{"formula": "V5MoO12", "sg": "I4_1md, no. 109", "xc": "r2SCAN+U", "energy by which the lowest altermagnetic ordering is favored over its best non-AM competitor [meV per magnetic atom]": -34.6}